Cleavage on the (310) plane of Si (space group Fd-3m) (a cut that shares one atomic plane's atoms between the two sides) was studied in r²SCAN+rVV10 on r²SCAN geometries (remark: not checked against measurements; this cut was chosen for its relaxed work, and a flat one may break fewer bonds), where its rigid work of separation (both faces together, unrelaxed) equals 4.97 J/m² and its peak traction (in rigid separation, estimated at r2SCAN's peak opening) equals 33.5 GPa.
Mode I cleavage on (211) in AlCo (space group Pm-3m) (interlayer spacing 1.15 Å at the cut, mixed Co/Al termination on both faces) was studied in RPBE on rescaled r²SCAN geometries (remark: not checked against measurements; alternating moments, which are left out, would lower it), where its rigid work of separation (both faces together, unrelaxed) equals 4.86 J/m² and its peak traction (in rigid separation, estimated at r2SCAN's peak opening) equals 31.4 GPa.